First-principles data

When CsFeS₂ (Immm) (+1.5% [010] uniaxial strain) is calculated with r2SCAN+rVV10 (remark: doubtful), the hole mass (harmonic mean over directions) is 1.444 m_e. We ran LDA on AuP₂SbSe₆ (C2) (remark: doubtful) and found that its hole mass (harmonic mean over directions) is 0.537 m_e. We ran LDA on CaZn₃O₄ (I4̄2m) (+0.5% [100] uniaxial strain) and found that its hole mass (harmonic mean over directions) is 1.084 m_e, its energy relative to the unstrained cell is 0.048 meV/atom and its uniaxial stress, positive in tension is 0.242 GPa. When NaLiNb₂O₆ (R3) (biaxial ε∥ = +0.75%, (112̄0) plane) is calculated with PBEsol, the hole mass (harmonic mean over directions) is 2.671 m_e, the energy relative to the unstrained cell is 0.738 meV/atom and the mean in-plane stress, positive in tension is 1.648 GPa. When K₂SeBr₆ (Fm3̄m) (+2% [111] uniaxial strain) is calculated with r2SCAN (remark: doubtful), the hole mass (harmonic mean over directions) is 1.094 m_e. We ran PBEsol on TiSiO4 (C2/m) (+1.5% uniaxial strain along [010]) and found that its hole mass (harmonic mean over directions) is 1.918 m_e, its energy relative to the unstrained cell is 1.979 meV/atom and its uniaxial stress, positive in tension is 4.490 GPa. When Na₂LaYO₄ (C2/m) is calculated with PBE, the hole mass (harmonic mean over directions) is 1.512 m_e. When Sc₃C₂F (P3̄m1) is calculated with TASK (remark: doubtful), the hole mass (harmonic mean over directions) is 0.956 m_e. When ScNbO4 (P-4m2) is calculated with PBE, the hole mass (harmonic mean over directions) is 1.371 m_e. We ran LDA on trigonal Li₂ZrF₆ (biaxial ε∥ = -0.5%, (0001) plane) (remark: doubtful) and found that its hole mass (harmonic mean over directions) is 3.889 m_e. We ran PBE on InGaAl₂O₆ (R3) and found that its hole mass (harmonic mean over directions) is 1.947 m_e. We ran rev-vdW-DF2 on SnHgS₂ (R3m) (in the unit cell of PbHgS₂) and found that its hole mass (harmonic mean over directions) is 0.841 m_e. When CdAlS₂Cl (P2/m) is calculated with r2SCAN, the hole mass (harmonic mean over directions) is 0.802 m_e. We ran PBE+D3 on α-NaAlO₂ (+1% [11̄00] uniaxial strain) (remark: doubtful) and found that its hole mass (harmonic mean over directions) is 1.069 m_e. We ran LDA on GeSi₅ (P2/m) (under 3 GPa pressure) and found that its hole mass (harmonic mean over directions) is 0.207 m_e. When CuCrO₂ (C2/m) (+2.4% strain along [001], no Poisson relaxation) is calculated with r2SCAN (remark: doubtful: the k-points may have missed a band edge, or a crossing of bands), the hole mass (harmonic mean over directions) is 2.445 m_e.